DFT results

formula; space group; case; theory; ¹⁷O hyperfine coupling (A_xx + A_yy + A_zz)/3 [MHz]; ¹⁷O anisotropic HFCC A_aniso (A∥ = A_iso + 2A_aniso) [MHz]; quadrupolar coupling constant χ of oxygen-17 [MHz]; local spin population from Voronoi analysis [electrons]
monoclinic HfO2; P21/c, no. 14; Li at an interstitial site adjacent to a C-on-O substitution (Li_i–C_O), charge 0, spin 1/2, on the O site with 4 Hf at a mean 2.20 Å, about C1 symmetry, nucleus: O with 4 Hf at 2.15 to 2.22 Å, 2.71 Å from the atom with the most spin; PBEsol on HSE06 geometries; -5.21; -4.37; -0.62; 0.027